formula  symmetry  system  method  result
WBa6O6F6  R-3  -  r2SCAN  shear modulus 25 GPa; Young's modulus 68 GPa
dolomite calcium magnesium carbonate  R-3  -  r2SCAN  lattice thermal conductivity in its best direction at 300 K by the Boltzmann equation in r2SCAN 7.64 W/(m K)
SrZnO2  Pnma  (101) surface  r2SCAN+rVV10  ionization potential 4.28 eV
MoZn7  Fm-3m  -  r2SCAN  resistivity at 300 K 17.2 μΩ cm